Formula & Symmetry & Case & Theory & Result \\
\hline
Lu2O2Te & P-3m1 & +1% biaxial strain in the (10-10) plane, other dimensions held & HSE06 & mean nearest-neighbour (NN) spacing 2.405 Å; d_min(Lu–first shell) 2.228 Å; maximum first-shell Lu–neighbour separation r_max 2.286 Å \\
cubic OsVLiGe & F-43m, cubic & keeping the LiVOsSi lattice & r2SCAN & mean nearest-neighbour (NN) spacing 2.534 Å; average distance from the Ge site to its 8 nearest neighbors 2.534 Å \\
Ba2ZnGe & Amm2 & on the lattice of Ba2SnGe & r2SCAN & mean nearest-neighbour (NN) spacing 3.087 Å; average distance from the Zn site to its 2 nearest neighbors 2.626 Å \\
tetragonal InNb5 & P4/mmm, tetragonal & under biaxial strain of +3.6% in the (001) plane, other dimensions fixed & r2SCAN & mean nearest-neighbour (NN) spacing 2.929 Å; d_min(In–first shell) 3.030 Å; maximum first-shell In–neighbour separation r_max 3.539 Å \\
Zn2GeSiP4 & I-4 & on the lattice of Zn2GeSiAs4 & r2SCAN & mean nearest-neighbour (NN) spacing 2.383 Å; average distance from the P site to its 4 nearest neighbors 2.428 Å \\
hexagonal Ti5Sc & P-62m, hexagonal & keeping the ScZr5 lattice & r2SCAN & mean nearest-neighbour (NN) spacing 3.099 Å; average distance from the Ti site to its 12 nearest neighbors 3.213 Å \\
monoclinic ordered HgPbAs0.5PSb0.5 & C2, monoclinic & keeping the Cd2Pb2AsP2Sb lattice & r2SCAN & mean nearest-neighbour (NN) spacing 2.634 Å; average distance from the Hg site to its 4 nearest neighbors 2.653 Å \\
TiTe2 & P63mc & +4.5% biaxial strain in the (0001) plane, other dimensions held & r2SCAN+D3(BJ) & mean nearest-neighbour (NN) spacing 2.799 Å; d_min(Te–first shell) 2.796 Å; maximum first-shell Te–neighbour separation r_max 2.804 Å \\
orthorhombic PdCs2Se2 & Immm, orthorhombic & keeping the Cs2PdS2 lattice & r2SCAN & mean nearest-neighbour (NN) spacing 2.888 Å; average distance from the Se site to its 2 nearest neighbors 2.472 Å \\
tetragonal AlBP2 & P-4m2, tetragonal & under uniaxial strain of -1.5% in the [110] direction, other dimensions fixed & r2SCAN & mean nearest-neighbour (NN) spacing 2.108 Å; d_min(Al–first shell) 2.302 Å; maximum first-shell Al–neighbour separation r_max 2.302 Å \\
Ga3BP4 & P-4m2 & +2.25% biaxial strain in the (001) plane, other dimensions held & HSE06 & mean nearest-neighbour (NN) spacing 2.279 Å; d_min(Ga–first shell) 2.352 Å; maximum first-shell Ga–neighbour separation r_max 2.362 Å \\
tetragonal Ga2CO & P-4m2, tetragonal & keeping the Al2CO lattice & r2SCAN & mean nearest-neighbour (NN) spacing 1.916 Å; average distance from the Ga site to its 4 nearest neighbors 1.936 Å \\